DFT results

Formula & Symmetry & Case & Method & Result & observed \\
\hline
beta-trisilicon tetranitride & - & uniaxial strain ∥ [0001]: -0.5% & PBE & lattice parameter a 7.668 Å; unit-cell edge length c 2.911 Å; crystallographic density Dx 3.144 g cm⁻³; nearest-neighbor distance averaged over all atoms 1.743 Å; shortest Si nearest-neighbour distance 1.742 Å; d_max from Si to its first coordination shell 1.747 Å & unstrained Si3N4 (hexagonal, P63/m): a = 7.608, c = 2.911 Å (298 K, hexagonal form with the shorter c axis); unstrained Si3N4 (β, P63/m): density 3200 kg/m³ \\
In₄GaN₅ & R3m, rhombohedral & - & LDA & heat of formation -0.40 eV atom⁻¹ & - \\